First-principles data

- C4Cr2NbTa (11-20) (space group R-3m), 4.6 Å slab: DFT-HSE06 electron work function 4.29 eV
- Al2Au6Cu (space group Fmmm), Al-site Ge, substituted fraction x = 1/6: DFT-PBEsol average DOS within approximately ±0.4 eV of the Fermi level 0.304 states/eV per atom
- AlGaIn6N8 (space group Pm), neutral N monovacancy (site 6 of 8), vs. pure elements, 32 atoms/cell: DFT-HSE06 (remark: doubtful: it includes the strain energy of another functional's geometry) formation energy 1.74 eV
- TiRuSi (space group Pnma): r2SCAN+D3(BJ)+SOC average DOS within approximately ±0.4 eV of the Fermi level 0.442 states/eV per atom
- MgVPd14 (space group P4/mmm), Ag substituting for Pd (site 1 of 5), 1 in 28: MS0 average DOS within approximately ±0.4 eV of the Fermi level 1.068 states/eV per atom, spin polarization around the Fermi energy 18.82 %, largest local magnetic moment (spin contribution) 1.528 μB
- Cr2NbSe6 (space group C2/m): rVV10 net magnetization 0.57 μB per atom
- Co2IrNi3Si6 (space group Pmm2), neutral Ir monovacancy, vs. pure elements, 48 atoms/cell: DFT-r2SCAN formation energy 1.67 eV
- TiZn6Zr5 (010) (space group Cmmm), 20.7 Å slab: HSE12 calculated band-gap energy 0.00 eV
- CuCr4AlSe8 (space group F-43m): DFT-r2SCAN lattice parameter along the a axis 10.48 angstrom
- S10Sn4Ti (space group P-3m1): GAM calculated largest Eg near the Fermi energy 0.486 eV, calculated energy of the lowest unoccupied state relative to the highest occupied state 0.486 eV
- Bi3Ga4S8Sb (space group R-3m): DFT-PBEsol energy of mixing ΔE_mix (reference states: GaBiS2 and GaSbS2, both in space group R-3m) 1.587 meV per atom
- Zr5P2S4 (space group R-3m): r2SCAN+D3(BJ) average DOS within approximately ±0.4 eV of the Fermi level 0.348 states/eV per atom